Calculated properties

[HSE06] tetragonal LaLiBi₂ (space group P4/nmm, No. 129) (remark: doubtful): DOS near EF (about ±0.2 eV) = 0.223 states/eV per atom
[v2-sregTM] orthorhombic Y₂Rh₂Cu (space group Immm, No. 71): DOS near EF (about ±0.2 eV) = 0.555 states/eV per atom
[HSEsol] tetragonal NbPt₂ (space group I4/mmm, No. 139): DOS near EF (about ±0.2 eV) = 0.342 states/eV per atom, average vF = 6.053 10⁵ m/s, G_VRH = 90.48 GPa, Hill Young's modulus EH = 245.1 GPa, second-order elastic constant C11 = 341.6 GPa, second-order elastic constant C12 = 292.5 GPa
[rVV10] TaRh2 (space group Cmmm): DOS near EF (about ±0.2 eV) = 0.502 states/eV per atom
[rev-vdW-DF2] cubic Laves phase TaCr₂, under uniaxial strain of -1% in the [111] direction: DOS near EF (about ±0.2 eV) = 1.030 states/eV per atom
[HSE06] orthorhombic Ca₂SnSb₂ (space group Immm, No. 71): DOS near EF (about ±0.2 eV) = 0.272 states/eV per atom
[sX-LDA] cubic MgYPdAu (space group F4̄3m, No. 216): DOS near EF (about ±0.2 eV) = 0.568 states/eV per atom, average vF = 6.907 10⁵ m/s
[r2SCAN+D3(BJ)] Ga5N4 (space group R-3m): DOS near EF (about ±0.2 eV) = 0.047 states/eV per atom
[PBEsol] LaNi2Si (space group R-3m): DOS near EF (about ±0.2 eV) = 0.707 states/eV per atom, average vF = 4.233 10⁵ m/s
[r2SCAN] tetragonal In₄BiSb₂Se (space group I4̄2m, No. 121), ε_biax = +2% in the (100) plane, all other strains zero: DOS near EF (about ±0.2 eV) = 0.260 states/eV per atom, strain energy Es = 7.160 meV per atom, direction-averaged in-plane stress σip (positive for tension) = 1.522 GPa
[MS2] V2AgCu (space group P4mm): DOS near EF (about ±0.2 eV) = 1.010 states/eV per atom, average vF = 2.714 10⁵ m/s
[optB88-vdW] hexagonal ordered W₀.₄Mo₀.₆N (space group P6̄m2, No. 187): DOS near EF (about ±0.2 eV) = 0.573 states/eV per atom
[HSE06] tetragonal Hf₂Mo (space group P4/mmm, No. 123), at the lattice parameters of Ta₂Mo: DOS near EF (about ±0.2 eV) = 1.088 states/eV per atom
[r2SCAN-L] tetragonal Ca₂PtN₂ (space group I4/mmm, No. 139): DOS near EF (about ±0.2 eV) = 0.803 states/eV per atom
[MS-PBEl] rhombohedral Ti₂CoAl₃ (space group R3̄m, No. 166): DOS near EF (about ±0.2 eV) = 0.876 states/eV per atom
[r2SCAN] trigonal W₃Cu₂Al₃ (space group P3m1, No. 156): DOS near EF (about ±0.2 eV) = 0.559 states/eV per atom